1. Al₀.₄₃₇₅Ga₀.₅₆₂₅N/Al₀.₈₇₅Ga₀.₁₂₅N on a (101̄0) Al₀.₂₅Ga₀.₇₅N substrate: HSE06 with spin–orbit coupling conduction band discontinuity ΔEc (positive if higher in the second layer) 0.525 eV, calculated energy gap of the first layer 4.08 eV, calculated energy gap of the second layer 4.93 eV
2. Ge/Hg₀.₃₇₅Mg₀.₆₂₅S on a (110) Ge substrate: HSE06 with spin–orbit coupling (remark: this method failed a lab check: barrier for electrons) conduction band discontinuity ΔEc (positive if higher in the second layer) -0.286 eV
3. GaAs/In₀.₅Al₀.₅As on a (110) In₀.₅Al₀.₅As₀.₃₁₂₅P₀.₆₈₇₅ substrate: HSE06 with spin–orbit coupling conduction band discontinuity ΔEc (positive if higher in the second layer) 0.312 eV, valence band discontinuity ΔEv (positive if higher in the first layer) 0.166 eV, calculated energy gap of the first layer 1.03 eV, calculated energy gap of the second layer 1.51 eV
4. Mg0.125Zn0.875O/ZnO on GaN(10−10): HSE06 with spin–orbit coupling conduction band discontinuity ΔEc (positive if higher in the second layer) -0.166 eV, calculated energy gap of the first layer 2.74 eV, calculated energy gap of the second layer 2.47 eV
5. InAs/InP on InAs0.5P0.5(110): HSE06 with spin–orbit coupling conduction band discontinuity ΔEc (positive if higher in the second layer) 0.326 eV, valence band discontinuity ΔEv (positive if higher in the first layer) 0.446 eV, calculated energy gap of the first layer 0.359 eV, calculated energy gap of the second layer 1.13 eV [expt.: the interface of InP with InAs: conduction band offset 0.5 eV (InP's edge is the higher)]
6. β-Al₁.₅In₀.₅O₃/β-Ga₂O₃ on a (2̄01) β-Ga₂O₃ substrate: a dielectric-dependent hybrid with spin–orbit coupling conduction band discontinuity ΔEc (positive if higher in the second layer) -1.01 eV, calculated energy gap of the first layer 6.11 eV, calculated energy gap of the second layer 5.05 eV
7. Zn₀.₂₅Mg₀.₇₅S₀.₉₃₇₅Se₀.₀₆₂₅/Ge on a (110) Ge substrate: HSE06 with spin–orbit coupling (remark: this method failed a lab check: barrier for electrons) conduction band discontinuity ΔEc (positive if higher in the second layer) -0.332 eV
8. In₀.₂₅Ga₀.₇₅Sb/Al₀.₁₂₅Ga₀.₈₇₅Sb on a (001) InAs substrate: HSE06 with spin–orbit coupling conduction band discontinuity ΔEc (positive if higher in the second layer) 0.185 eV, valence band discontinuity ΔEv (positive if higher in the first layer) 0.137 eV, calculated energy gap of the first layer 0.411 eV, calculated energy gap of the second layer 0.733 eV
9. PbHfO₃/Sr₀.₅Pb₀.₅HfO₃ on a (001) LaInO₃ substrate: a dielectric-dependent hybrid with spin–orbit coupling (remark: this method failed a lab check: barrier for electrons) conduction band discontinuity ΔEc (positive if higher in the second layer) 0.951 eV
10. In₀.₂₅Al₀.₁₂₅Ga₀.₆₂₅As/Al₀.₄₃₇₅Ga₀.₅₆₂₅As₀.₇₅Sb₀.₂₅ on a (001) GaAs substrate: HSE06 with spin–orbit coupling conduction band discontinuity ΔEc (positive if higher in the second layer) 0.449 eV, valence band discontinuity ΔEv (positive if higher in the first layer) -0.152 eV, calculated energy gap of the first layer 1.16 eV, calculated energy gap of the second layer 1.45 eV
11. In₀.₁₂₅Al₀.₈₁₂₅Ga₀.₀₆₂₅N/GaN on a (101̄0) GaN substrate: HSE06 with spin–orbit coupling conduction band discontinuity ΔEc (positive if higher in the second layer) -0.448 eV, calculated energy gap of the first layer 4.07 eV, calculated energy gap of the second layer 3.22 eV
12. In0.125Ga0.875N/Al0.9375Ga0.0625N on GaN(0001): HSE06 with spin–orbit coupling conduction band discontinuity ΔEc (positive if higher in the second layer) 1.58 eV, calculated energy gap of the first layer 2.75 eV, calculated energy gap of the second layer 4.93 eV
13. Ge/Si₀.₁₂₅Ge₀.₈₇₅ on a (110) Ge₀.₉₀₆₂₅Sn₀.₀₉₃₇₅ substrate: HSE06 with spin–orbit coupling conduction band discontinuity ΔEc (positive if higher in the second layer) -0.0358 eV, valence band discontinuity ΔEv (positive if higher in the first layer) 0.0760 eV, calculated energy gap of the first layer 0.442 eV, calculated energy gap of the second layer 0.482 eV
14. K₀.₅Na₀.₅TaO₃/YScO₃ on a (001) Ba₀.₅Pb₀.₅TiO₃ substrate: a dielectric-dependent hybrid with spin–orbit coupling (remark: this method failed a lab check: barrier for electrons) conduction band discontinuity ΔEc (positive if higher in the second layer) 2.85 eV
15. Si/Ge₀.₉₃₇₅Sn₀.₀₆₂₅ on a (001) Si₀.₂₅Ge₀.₇₅ substrate: HSE06 with spin–orbit coupling conduction band discontinuity ΔEc (positive if higher in the second layer) 0.677 eV, valence band discontinuity ΔEv (positive if higher in the first layer) -0.784 eV, calculated energy gap of the first layer 0.627 eV, calculated energy gap of the second layer 0.521 eV
16. β-Al0.25Ga1.75O3/β-Al1.25Ga0.75O3 on β-Al0.25Ga1.75O3(001): a dielectric-dependent hybrid with spin–orbit coupling conduction band discontinuity ΔEc (positive if higher in the second layer) 0.935 eV, calculated energy gap of the first layer 5.30 eV, calculated energy gap of the second layer 6.41 eV